compound  space group  case  method  ΔE_sub [eV]
Cd6S3SeTe2  P3m1  I substituting for Te (site 1 of 2), 1 in 6  DFT (PBE)  0.28